DFT results

Task: estimate the DFT-r2SCAN result for orthorhombic Co<sub>2</sub>B (Fddd, No. 70) (AFM, alternating (100) planes).
Answer: theoretical density 8.271 g/cm^3 and avg. NN distance r<sub>NN</sub> 2.101 Å
Measurements on Co2B (I4/mcm) find a density of 8100 kg/m³.

Task: estimate the r2SCAN+D3(BJ) result for triclinic C<sub>4</sub>H<sub>5</sub>N<sub>3</sub>Se (P-1, No. 2) (remark: doubtful).
Answer: directional harmonic mean hole mass ⟨1/m<sub>h</sub>*⟩⁻¹ 3.733 m_e

Task: estimate the DFT-r2SCAN result for Hf2V3Rh (R-3m) (+1% biaxial strain in the (0001) plane).
Answer: out-of-plane strain ε<sub>⊥</sub> for the (0001) orientation -0.993 %

Q: What does optB86b-vdW give for Mg6Co2Ag (P-3m1) (remark: doubtful: it includes the strain energy of another functional's geometry)?
A: The heat of formation is 0.10 eV atom⁻¹.